DFT results

Formula  Functional  Remark  200 °C forward rate constant, log10(k/s⁻¹)  300 °C forward rate constant, log10(k/s⁻¹)  400 °C forward rate constant, log10(k/s⁻¹)  log10(k_rev/s⁻¹) at 300 °C, per site at unit coverages
decomposition of adsorbed Si(CH3)2 to adsorbed SiCH3 and adsorbed CH3 on the Cu(111) surface  harmonic transition-state theory on r²SCAN+rVV10//rev-vdW-DF2  the same calculation in rev-vdW-DF2 missed its lab check on barriers  1.9  3.7  4.9  7.9